DFT results

Compound, Symmetry, System, Method, Result
ordered LiTa0.5Nb0.5O3 (010) surface, "Amm2, #38", 10.0-Å-thick slab, DFT (PBE), mean nearest-neighbor separation 1.896 angstrom; film thickness t from the outermost nuclear positions 9.232 angstrom; shortest interatomic contact 1.771 angstrom
Ni2CuAl intermetallic, "Pmm2, #25", -, r2SCAN meta-GGA, DOS within ~0.2 eV of E_F 0.519 states/eV per atom; mean Fermi speed 4.166 10⁵ m/s